DFT results

compound	space group	system	theory	remark	result	experiment
hexagonal Li-Mg compound Li5Mg	P-62m	(10-10) surface, 4.6 Å thin film	DFT-PBEsol	-	density of states within about 0.2 eV of the Fermi level 0.581 states/eV per atom	-
delta′-dititanium nitride	-	(0 0 1) surface, 6.6 Å thin film	rev-vdW-DF2	doubtful: it includes the strain energy of another functional's geometry	surface energy 2.1 J/m²	-
rhombohedral ordered Sn0.25Si0.75	R3m	(11-20) surface, H-terminated 6.1 Å slab	HSE06@PBE	-	theoretical band gap 2.1 eV	-
cubic strontium fluoride	-	(1 1 1) surface, 10.0 Å thin film	DFT-PBE	-	electron affinity 1.3 eV	-
orthorhombic ordered NbS1.5Te0.5	Pmn2_1	isolated sheet, 3 ML	DFT-r2SCAN	doubtful	work function 5.9 eV	-
rock-salt AlP	Fm-3m	-	PET-OMat-S (machine-learned potential)	-	longitudinal speed of sound in a polycrystal 7.513 km/s; transverse speed of sound in a polycrystal 4.261 km/s; elastic Debye temperature 557.2 K	AlP (F-43m): Debye temperature 687 K (300 K)
WC-type tungsten mononitride	-	(11-20) surface, 7.1 Å thin film	DFT-PBEsol	-	density of states within about 0.2 eV of the Fermi level 0.648 states/eV per atom	-
MoS2	-	neutral Mo vacancy in a sheet, 36-atom cell	AM05	-	ionization potential 5.5 eV	-
HfCo2	Fd-3m	-	RPBE	doubtful	spin polarisation near the Fermi level -13.94 %; largest spin moment on one atom 0.291 μB	-
C15 ZrNi2	-	neutral nickel antisite on the zirconium site (NiZr), 24-atom simulation cell	DFT-r2SCAN	-	density of states within about 0.4 eV of the Fermi level 0.848 states/eV per atom	-
orthorhombic ordered Ge0.8Si0.2	Imma	neutral missing silicon atom (VSi), Si-rich limit, 30-atom supercell	SevenNet-0 (machine-learned potential)	-	defect formation energy 1.8 eV	-
stishovite (silica)	P4_2/mnm	(1 0 0) surface, 16.9 Å thin film	PET-MAD-S 1.6 (machine-learned potential)	-	surface energy 1.3 J/m²	SiO2 (phase not stated): mean surface energy 0.2577 J/m² (powder, filler surface in air, sum of dispersion and polar components, gravimetric wetting measurement)
rhombohedral ordered Mg0.5Zn0.5Se	R3m	phosphorus-on-selenium substitution (PSe) (next to 3 Mg and 1 Zn), sublattice concentration 1/14	DFT (LDA)	doubtful: the moment doesn't fit the electron count, so bands are partly filled on this k-mesh	net spin moment of the cell 0.854 μB; largest spin moment on one atom 0.184 μB	-
Ca4Ti2SiGeO12	I4/mmm	-	rigid-ion Morse (force field)	-	volume 11 Å³ per atom	-
arsenic triselenide	-	isolated sheet	HSEsol	-	ionization potential 6.1 eV	-
ZnCdSn2O6	R3	-	DFT-r2SCAN	-	volume 12 Å³ per atom	-
cubic PtNiSi (platinum nickel silicide)	F-43m	(1 1 0) surface, 5.9 Å thin film	SevenNet-l3i5 (machine-learned potential)	-	surface energy 1.3 J/m²	-
orthorhombic NaLiO8Cl2	Amm2	-	GLLB-SC	-	theoretical band gap 9.5 eV	-
trigonal Fe-Pt-Ni compound Fe2PtNi9	P-3m1	(0001) surface, 6.2 Å thin film	DFT-PBE	-	mean distance to the nearest neighbour 2.519 Å; distance between the film's outermost nuclei 4.136 Å; shortest distance between two atoms 2.511 Å	-
orthorhombic ZrWO4 (zirconium tungsten oxide)	F222	-	DFT-PBEsol	-	density of states within about 0.4 eV of the Fermi level 0.410 states/eV per atom	-
orthorhombic CdSb2 (cadmium antimonide)	Pna2_1	-	PET-OMAD-S (machine-learned potential)	-	volume 35 Å³ per atom	-
trigonal Pt2S2SeTe	P3m1	isolated sheet, layer count 1	DFT-PBE	doubtful: it includes the strain energy of another functional's geometry	energy of formation -0.3 eV per atom	-
hexagonal CsSr2AsCl2	P-6m2	neutral missing arsenic atom (VAs), 24-atom supercell, elemental reference states	DFT-PBE	doubtful: it includes the strain energy of another functional's geometry	defect formation energy 3.9 eV	-
WMo	Cmmm	(010) surface, 11.1 Å film	DFT-r2SCAN	-	density of states within about 0.2 eV of the Fermi level 0.669 states/eV per atom	-